Simulation summary

At the r2SCAN+rVV10 level, rhombohedral SrCaIn2Br6 (space group R3) shows a formation enthalpy of -1.66 eV atom⁻¹. According to r2SCAN+rVV10, monoclinic C11H13NO (space group P21) has a formation enthalpy of -0.13 eV atom⁻¹. According to r2SCAN+rVV10, K3BrCl2 (space group P-3m1) has a formation enthalpy of -2.18 eV atom⁻¹. At the r²SCAN level, monoclinic ScNiP (space group P21/m) shows a formation enthalpy of -1.27 eV atom⁻¹. At the r²SCAN level, Na6MgF8 (space group Fm-3m) shows a formation enthalpy of -3.13 eV atom⁻¹. According to r²SCAN, tetragonal Ba2Pd4Ga3Sn (space group P-4m2) has a formation enthalpy of -0.70 eV atom⁻¹. According to r²SCAN, tetragonal Fe2Pd9In (space group P4/mmm) has a formation enthalpy of -0.26 eV atom⁻¹. At the r2SCAN+rVV10 level, monoclinic Ba2InUS6 (space group P21/c) shows a formation enthalpy of -1.81 eV atom⁻¹. At the r²SCAN level, YSc2As3 (space group Immm) shows a formation enthalpy of -1.64 eV atom⁻¹. At the r²SCAN level, tetragonal Y4MgAl3 (space group P4/mmm) shows a formation enthalpy of -0.38 eV atom⁻¹. According to r²SCAN, KIrTeO6 (space group Imma) has a formation enthalpy of -1.17 eV atom⁻¹. At the r2SCAN+U level, Mg3Ni3PtO8 (space group R-3m) shows a formation enthalpy of -1.86 eV atom⁻¹. At the r2SCAN+rVV10 level, monoclinic RaLaCl4 (space group C2/c) shows a formation enthalpy of -2.75 eV atom⁻¹. At the r²SCAN level, tetragonal Ta2Ru3Zn (space group P4/mmm) shows a formation enthalpy of -0.47 eV atom⁻¹. At the r2SCAN+rVV10 level, C4HCl2NO2 (space group P21/c) shows a formation enthalpy of -0.42 eV atom⁻¹. According to r²SCAN, monoclinic Y4NSe2S (space group P2/m) has a formation enthalpy of -2.02 eV atom⁻¹. At the r²SCAN level, tetragonal Ba2Cu2AmNbO8 (space group P4/mmm) shows a formation enthalpy of -2.52 eV atom⁻¹. At the r2SCAN+rVV10 level, trigonal RbKNpBr6 (space group P-31c) shows a formation enthalpy of -1.81 eV atom⁻¹. According to r²SCAN, CaYGa (space group Cmcm) has a formation enthalpy of -0.45 eV atom⁻¹. At the r²SCAN level, orthorhombic CaNpS3 (space group Pnma) shows a formation enthalpy of -2.07 eV atom⁻¹. According to r2SCAN+rVV10, monoclinic C16H16N6 (space group P21/c) has a formation enthalpy of -0.04 eV atom⁻¹. At the r²SCAN level, tetragonal HfTiRh4Zn2 (space group P4/mmm) shows a formation enthalpy of -0.87 eV atom⁻¹. According to r²SCAN, trigonal Ti2Ru4Ga3 (space group P-3m1) has a formation enthalpy of -0.60 eV atom⁻¹. According to r²SCAN, orthorhombic CoNiGe2 (space group Pmc21) has a formation enthalpy of -0.18 eV atom⁻¹. According to r²SCAN, trigonal PbRuTeO6 (space group P312) has a formation enthalpy of -1.19 eV atom⁻¹. At the r2SCAN+rVV10 level, monoclinic TlSr2AcS4 (space group P2/m) shows a formation enthalpy of -2.06 eV atom⁻¹. At the r²SCAN level, tetragonal Cs2Am(AsO4)2 (space group I41/amd) shows a formation enthalpy of -1.97 eV atom⁻¹. According to r2SCAN+U, rhombohedral U4PuO10 (space group R-3m) has a formation enthalpy of -3.67 eV atom⁻¹. At the r²SCAN level, Ca4Pd3Pt (space group P4/mmm) shows a formation enthalpy of -0.74 eV atom⁻¹. According to r²SCAN, tetragonal EuCmV2O8 (space group I-4m2) has a formation enthalpy of -3.07 eV atom⁻¹. According to r2SCAN+rVV10, (C6H10N2)(ClO4)2 (space group P-1) has a formation enthalpy of -0.22 eV atom⁻¹. At the r²SCAN level, tetragonal Nb2VRu9 (space group P4/mmm) shows a formation enthalpy of -0.13 eV atom⁻¹.